wurtzite AlN with Zr on 6.25% of the cation sites and compensating vacancies on 2.08% of the cation sites, (0001) film at -2% biaxial strain, one quasi-random Al44Zr3N48 cell; r²SCAN+rVV10 (remark: not checked against measurements); lattice parameter a 3.086 Å; unit-cell edge c 5.025 Å
OH adsorbed on amorphous SiO2 with 4.1 OH per nm², coverage 0.69 per nm², intact; r²SCAN+rVV10 (remark: this method missed its lab check; distant slab atoms move, so it may depend on the cell's size; one small patch, and a learned potential made the glass; the surface is metastable, as it has a lower form; a bond of the surface opens); E$_{ads}$ (negative for stable adsorption) -0.88 eV
the gas-phase dissociative ionization e⁻ + ZrCp(NH2) → Zr(NH2) + Cp⁺ + 2 e⁻; CCSD(T)//ωB97X-D3(BJ) (remark: not checked against measurements; a ground state's spin is unsure); E$_{th}$ (thermochemical, 0 K) 12.89 eV
the gas-phase reaction Ru(dmbd)(CO)2 + SiH3NHSiH3 → RuH(N(SiH3)2)(dmbd)(CO)2, second reactant: a molecular model of an imide bridge; surface modeled: silicon nitride; dmbd: 2,3-dimethylbutadiene; r²SCAN-D4//ωB97X-D3(BJ) (remark: not checked against measurements; the new group bends back onto the metal, which a surface may not allow); heat of reaction ΔH at 298 K -12.6 kJ mol⁻¹
H atom transfer from adsorbed CHCHCH to the Si-terminated C54-TiSi$_2$(111) surface, leaving CHCHC*; r²SCAN+rVV10//rev-vdW-DF2 (remark: the same calculation in rev-vdW-DF2 missed its lab check); activation energy from the adsorbed reactant 1.51 eV
clean TiN(100) surface, reaction [CH3S]* + MoCl5 → Cl* + [CH3S]MoCl4* at a full inhibitor layer of methanethiol (bound by MeSH → CH3S* + ½ H2; 6.2 per nm²), less one molecule per cell,, 1.78 nm² cell, gas at 10 Pa; transition-state theory on r²SCAN+rVV10 (remark: not checked against measurements; from a constrained structure, not a true saddle; in the adsorbed product the ligand only bridges to the surface; its electronic state is in doubt; the adsorbed precursor is ionized, so this holds only at about one per cell; the product can fall back, so it assumes a further step that takes 1 s; the top may be a constrained point on the way into the layer; with estimated vibrations); log10 of the site-normalized net reaction rate in s⁻¹ at 250 °C, with competing channels neglected 4.1; log10 of the site-normalized net reaction rate in s⁻¹ at 400 °C, with competing channels neglected 3.5; log10 of the site-normalized net reaction rate in s⁻¹ at 550 °C, with competing channels neglected 0.3
molecular O$_2$ interstitial defect in a-InGaZnO$_4$, at a site beside a void where it rests at charge 0 as a triplet O2 molecule, with O bonded to no metal, and O bonded to no metal; HSE (remark: a learned potential made the glass; not checked against measurements, and a related check on crystals missed; one site in one model); correlation energy U 0.93 eV
boron at the Σ13 (31-40)[0001] symmetric tilt boundary of hexagonal close-packed Ru, one solute atom per 0.83 nm²; RPBE (remark: only its sign in r2SCAN was checked against measurements; the host has moments that may be an artifact); effect of solute on work of separation, per solute atom, Rice-Wang (positive = cohesion-enhancing, negative = embrittling), ground-state solute site on either fracture surface 0.12 eV
hydroxylated α-Al$_2$O$_3$(0001) (15.3 bridging OH per nm²) with adsorbed FNO, coverage 0.73 per nm², intact; rev-vdW-DF2//r²SCAN+rVV10 (remark: not checked against measurements); E$_{ads}$ (negative for stable adsorption) -0.63 eV
an adatom of Ge on free-standing monolayer 2H-WSe2; r²SCAN+rVV10 (remark: such values missed their lab check); E(+2/+1) - E$_{VBM}$ -0.23 eV; E$_{CBM}$ - E(+2/+1) 1.93 eV; (+2/+1) charge transition level relative to the vacuum level -5.57 eV; E(+1/0) - E$_{VBM}$ 0.43 eV; E$_{CBM}$ - E(+1/0) 1.27 eV; (+1/0) charge transition level relative to the vacuum level -4.92 eV
the gas-phase dissociative ionization e⁻ + Pt(CO)2(NCMe) → Pt(CO)2 + MeCN⁺ + 2 e⁻, NCMe: acetonitrile; r²SCAN-D4//ωB97X-D3(BJ) (remark: not checked against measurements); E$_{th}$ (thermochemical, 0 K) 12.22 eV
H-terminated Ge(100)-(2×1) with one H per dimer atom, reaction Ge-H* + HfCl4 → Ge-Cl* + HfHCl3 (ligand's swap with surface hydrogen), 1.28 nm² cell; transition-state theory on ωB97M-V//r²SCAN+rVV10 (remark: not checked against measurements; the products lie above the transition state); common logarithm of the rate constant in s⁻¹ for the adsorbed reactant to cross the barrier at 300 °C 0.4; common logarithm of the rate constant in s⁻¹ for the adsorbed reactant to cross the barrier at 400 °C 2.2
CsCl-type RuSi (Pm-3m), r2SCAN structure; r²SCAN with spin–orbit coupling; resistivity–mean free path product, constant-λ approximation 18.2 ×10⁻¹⁶ Ω m²
otherwise H-saturated Si(001)(2×1), reaction Si2H5* + H* → SiH2* + SiH4(g) (elimination from an adsorbed fragment; the group's SiH3 leaves with the other site's H) at neighbouring atoms of two dimers in one row (Si-Si2H5 and Si-H), 2.36 nm² cell; r²SCAN+rVV10 (remark: not checked against measurements); overall reaction energy, products separated 1.25 eV; E$_{rxn}$, adsorbed final state, no desorption 1.02 eV; desorption energy of the volatile product 0.23 eV
clean InP(110) surface, surface P atom (bonded to 3 In, and to Hf of the adsorbate; 0.3 Å below the adsorbate-free surface's top heavy atom) beside the adsorbed product of the step Hf(NMe2)4 → Hf(NMe2)3* + NMe2*, coverage 0.68 per nm²; r²SCAN+rVV10 (remark: the product may have lower forms); shortest P–In bond length 2.51 Å; maximum P–In bond length 2.66 Å; distance from surface P to the bonded Hf atom of the adsorbate 2.60 Å
clean Si0.5Ge0.5(001)-2×1, band of the antisymmetric deformation of GeH3 bonded to Si (2 modes per cell) at the reacting site after the step GeH4(g) → GeH3* + H* (at the two atoms of one dimer (bare Si and bare Si)), 2.5 nm² cell; GGA-PBEsol (remark: not checked against measurements; the product may have lower forms); integrated IR absorption intensity per cell, polarised along the surface normal 0.9 km/mol